Computed values

When the Sn(OH)₃-NHSn(OH)₃ + H₃PO₄ reaction in water (Sn–N cleavage, cluster model of an oxidized Sn nitride surface) (1 M etchant, 3 more waters treated explicitly, bond from the metal to the incoming group forms first) is calculated with r2SCAN-D4/SMD//B3LYP-D4 (remark: this method missed its lab check; rough, as its top isn't a saddle; the metal has fewer neighbors than in many solids, so may react far more easily than its film; the metal may hold too few waters; ωB97M-V's barriers on metals are below measured ones; forms with a further bridge, which can be much lower, were left out), the Gibbs free energy barrier at 25 °C (largest rise from the reactants or any preceding minimum) is 63.6 kJ/mol and the common logarithm of the transition-state theory (TST) rate per bond per second in 1 molar etchant at 25 °C is 1.7.
When interstitial C near the interface of SiO2 on the polar faces of 4H-SiC (4.5 Å into the amorphous SiO2 from interface 2, the C face, (000-1), of 4H-SiC against SiO2, bonded to 1 O + 1 Si at charge +2, bonded to 1 O + 2 Si at charge -2) is calculated with HSE06 (remark: one site in one model), the integrated spin density in charge state -2 is 0.00 Bohr magnetons, the distance from the C atom to its nearest bonded neighbor, O, in the -2 charge state is 1.216 angstrom and the atomic charge of C in the intrinsic atomic orbital basis, charge state -2 is -0.20 e.
When CH₂NH₂(ads) → CH₂(ads) + NH₂(ads) on Al-terminated theta-CuAl₂(001) is calculated with r2SCAN+rVV10//rev-vdW-DF2 (remark: not checked against measurements), the reaction energy E_rxn, non-interacting separate adsorbates is -1.73 eV.
When ion-pair production in the gas phase (e + WF₂Cl → WF₂⁺ + Cl⁻ + e) is calculated with B2GP-PLYP-D3(BJ)//ωB97X-D3(BJ) (remark: not checked against measurements), the thermochemical threshold at 0 K is 8.99 eV.
We ran PBEsol on Pt₂LuSi₂ (I4/mmm) (remark: not checked against measurements; the lattice has imaginary phonons at 295 K in one or more functionals) and found that its ρ₀λ product along a (constant mean free path approximation) is 12.7 ×10⁻¹⁶ Ω m², its product of bulk resistivity and electron mean free path for current along c, with constant mean free path is 8.96 ×10⁻¹⁶ Ω m² and its directionally averaged resistivity–mean free path product, constant-λ approximation is 11.1 ×10⁻¹⁶ Ω m².
When an Li atom dissolved interstitially in amorphous Al₃O₃N (in charge state +1, mean value across supercells) is calculated with HSE06 on r2SCAN geometries (remark: not checked against measurements; a learned potential made the glass), the effective migration barrier over 10 Å, measured from the lowest site is 2.04 eV.
When the breaking of the silicon-silicon bond in Si(OH)₃-SiH₃ (a molecular model of silicon) by liquid water (+6 explicit H2O, pure H2O, associative) is calculated with ωB97M-V/C-PCM//B3LYP-D4 (remark: this method missed its lab check; the change with temperature is unreliable), the base-10 logarithm of the per-bond Eyring rate (s⁻¹) in neat water at 80 °C is -2.7 and the base-10 logarithm of the per-bond Eyring rate (s⁻¹) in neat water at 160 °C is -1.5.
When the yttrium–lead neutral-atom pair in isolation (zero of energy at infinitely separated atoms, lowest electronic state obtained) is calculated with scalar-relativistic Hartree-Fock (remark: not checked against measurements), the pair potential V(r) at r = 0.8 Å is 738.7 eV, the pair potential V(r) at r = 0.9 Å is 457.5 eV and the pair potential V(r) at r = 1 Å is 292.4 eV.
We ran transition-state theory on rev-vdW-DF2//r2SCAN+rVV10 on MoO2Br2 adsorbed on a full inhibitor layer of bis(dimethylamino)dimethylsilane (bound by SiMe2(NMe2)2 → SiC4H12N* + C2H6N*; 1.1 per nm²), less one molecule per cell, on clean TiN(100) (supercell area of 1.78 nm²) (remark: not checked against measurements; its electronic state is in doubt; with estimated vibrations) and found that its Arrhenius activation energy for molecular desorption (400 °C) is 4.28 eV, its common logarithm of k_des in s⁻¹ for the molecularly adsorbed species leaving intact at 250 °C is -22.1, its common logarithm of k_des in s⁻¹ for the molecularly adsorbed species leaving intact at 400 °C is -12.9 and its common logarithm of k_des in s⁻¹ for the molecularly adsorbed species leaving intact at 550 °C is -7.1.
We ran r2SCAN ΔSCF on the nearest metal to an H on metal at an O vacancy holding one H (charge +1) in amorphous InGaZnO4 (remark: not checked against measurements; a learned potential made the glass; without the cell's charged background, about 0.2 eV higher per unit of positive charge; some sites include a lasting rearrangement of the glass) and found that its mean Ga 2p core-level binding-energy shift over 22 Ga sites (relative to the Ga mean in the defect-free film) is 0.14 eV, its minimum Ga 2p core-level binding-energy shift over 22 Ga sites (relative to the Ga mean in the defect-free film) is -0.32 eV, its Ga 2p core-level binding energy shift relative to the Ga average in the defect-free film (maximum over 22 sites where the atom is Ga) is 0.56 eV, its Ga 2p core-level binding energy shift relative to the Ga average in the defect-free film, averaged over the 15 sites bonded to 3 O and 1 H is 0.10 eV and its Ga 2p core-level binding energy shift relative to the Ga average in the defect-free film, averaged over the 7 sites bonded to 4 O and 1 H is 0.22 eV.
We ran r2SCAN+rVV10 on Hf-site La at the (011) head-to-tail 90° domain boundary in ferroelectric Pca21 HfO₂ ((a,c,b) twin with b and c interchanged, q = -1, defect site (0, 0, 0) in the nonpolar reference cell, 1 defect per 74 Å² of DW, DW migration with each O staying inside its cation tetrahedron) (remark: not checked against measurements; the periodic cell distorts the wall's potential step; the wall slides freely from some places; uncorrected for its images' field, which can attract the wall) and found that its overall DW propagation barrier across the defect site (easier direction) is 0.324 eV and its overall migration barrier of the domain wall past the defect in the harder direction is 0.498 eV.
When the gas-phase dissociative ionization e⁻ + TiCp(NH2)3 → TiCp(NH2)2⁺ + NH2 + 2 e⁻ is calculated with ωB97M-V//ωB97X-D3(BJ) (remark: not checked against measurements), the thermochemical threshold at 0 K is 9.37 eV.
We ran optB88-vdW//r2SCAN+rVV10 on the reaction OH* + nPrCOOH → C4H7O2* + H2O (nPrCOOH = butanoic acid) on amorphous Al₂O₃ with 7.2×10¹⁴ OH/cm² (supercell area of 1.11 nm²) (remark: not checked against measurements; one patch of a glass that a learned potential made; the slab has a lower form) and found that its reaction energy from the separated reactants to the adsorbed products is -1.14 eV and its overall energy change from isolated reactants to isolated products (with annealing of the surface) is -0.93 eV.
When the reaction Sr-O + H2O → Sr-OH + H-O of one molecule with one Sr-O bond in glassy SrTiO₃ (at one 2.76 Å bond picked for a low transition state, with the attacked Sr bonded to 7 O, and the leaving O to 2 Ti and 2 Sr at angles of 93°, 95° and 135° to the bond, at the transition state) is calculated with r2SCAN+rVV10 (remark: a learned potential made the glass; other bonds change too; the attacked bond doesn't fully break), the wavenumber of the imaginary mode with the remaining glass immobilised is 446 1/cm, the distance between the attacked Sr and the leaving O is 2.73 angstrom, the r(Sr_attacked–O_molecule) is 2.78 angstrom, the d(O_molecule–H_transferred) is 1.28 angstrom and the distance between the leaving O and the transferred H is 1.19 angstrom.
When an isolated pair of neutral Na and Se atoms (lowest electronic state found, relative to the separate atoms) is calculated with scalar-relativistic ωB97M-V (remark: not checked against measurements), the pair potential V(r) at r = 1.1 Å is 39.66 eV, the pair potential V(r) at r = 1.2 Å is 26.80 eV, the pair potential V(r) at r = 1.3 Å is 18.42 eV, the pair potential V(r) at r = 1.4 Å is 12.62 eV, the pair potential V(r) at r = 1.5 Å is 8.421 eV and the pair potential V(r) at r = 1.6 Å is 5.328 eV.
When hexafluorobutadiene adsorbed on bare cubic TaN(100), distorted (coverage 0.65 per nm², reacted: split into C4F2 (on N and Ta) and 4 × F (on Ta), 4 C-F bonds opened) is calculated with rev-vdW-DF2 (remark: the same calculation in r2SCAN+rVV10 missed its lab check; the thin slab distorts; the surface is metastable, as it has a lower form; other products may be lower), the reactive adsorption energy from the gas (negative if exothermic) is -8.72 eV.